DFT results

* Ag3CsS2(100) surface (C2/m), thickness t = 21.9 Å: MACE-MPA-0 (machine-learned potential) surface energy γ 0.4 J/m²
* WZrN2(11-20) surface (P-6m2), thickness t = 5.5 Å: PBE surface energy γ 0.7 J/m²
* Cu3Pt(111) surface (Pm-3m), thickness t = 6.5 Å: MEAM (force field) surface energy γ 1.4 J/m²
* NbSiC2(11-20) surface (P6_3mc), thickness t = 4.8 Å: r²SCAN (remark: doubtful: it includes the strain energy of another functional's geometry) surface energy γ 1.8 J/m²